Calculated properties

Crystal, Space group, System, Method, Remark, Result, expt.
orthorhombic yttrium indium oxide, -, (010) plane strained biaxially by +1.6%, r2SCAN+D3(BJ), -, "energy relative to the unstrained cell 5.099 meV/atom; mean in-plane stress, positive in tension 3.912 GPa", -
Ba2SrY4O9, R3, -, DFT-LDA, doubtful: it includes the strain energy of another functional's geometry, formation energy -3.53 eV per atom, -
tetragonal KHCl2, "I4/mcm, #140", -, r²SCAN, -, mean electronic relative permittivity 2.458; long-wavelength refractive index (mean over directions) 1.568; birefringence (extraordinary less ordinary index) -0.128, -
Cu2SiS3, Imm2, -, PBEsol+D3, -, elastic Debye temperature 389.1 K, -
rhombohedral TiNiSi4, "R-3m, #166", -, DFT-LDA, -, volume 14.1 Å³ per atom, -
rhombohedral zinc silicon nitride (ZnSiN2), "R3m, #160", -, QSGW, -, calculated smallest direct gap 2.981 eV, -
monoclinic Sr4As2ClBr, "P2/m, #10", -, r2SCAN+D4, doubtful, mean electron effective mass 0.44 electron masses, -
SrRu2S4O2, C2, "+2% biaxial strain in the (001) plane, other dimensions held", r2SCAN+SOC, -, "density of states within about 0.2 eV of the Fermi level 0.463 states/eV per atom; energy relative to the unstrained cell 9.621 meV/atom; mean in-plane stress, positive in tension 3.910 GPa", -
cubic Na2LiSb, "Fm-3m, #225", -, r²SCAN, doubtful: the cell and its end members may not have kept one structure, energy of mixing from Li3Sb and Na3Sb in the Fm-3m structure 109.5 meV/atom, -
tetragonal MgCdGe2As4, "I-4, #82", +2% axial strain in the [100] direction, GGA-PBEsol, -, "energy relative to the unstrained cell 1.613 meV/atom; uniaxial stress, positive in tension 1.067 GPa", -
tetragonal Nb3Mo2, "I4/mmm, #139", -, GGA-PBEsol, -, lowest optical phonon at the zone centre (negative if imaginary) 93.53 cm⁻¹; resistivity from phonons at 300 K (in the basal plane) 5.348 μΩ cm; resistivity from phonons at 300 K (along c) 7.349 μΩ cm; electron-phonon coupling constant λ 0.326; electrons' mean free path at 300 K 12.03 nm, "Nb0.6Mo0.4 (alloy, bcc, Im-3m): electron–phonon coupling constant 0.41 (by McMillan's formula)"
tetragonal WRu2Ge, "P4/mmm, #123", -, r2SCAN+D3(BJ)-ATM+SOC, -, density of states within about 0.2 eV of the Fermi level 0.596 states/eV per atom; mean Fermi velocity 5.056 10⁵ m/s, -
monoclinic MgGeSb2O8, "C2/m, #12", -, GGA-PBEsol, -, bulk modulus 67 GPa, -
TiWV2Ge2, P4mm, -, HSE, without LO-TO splitting, highest zone-center phonon frequency 340 cm⁻¹, -
LaPdNiP2, I-4m2, -, GGA-PBEsol, -, volume 16.0 Å³ per atom, -
rhombohedral Ca2BiSbO6, "R-3, #148", -, GGA-PBEsol, -, volume 14.0 Å³ per atom, -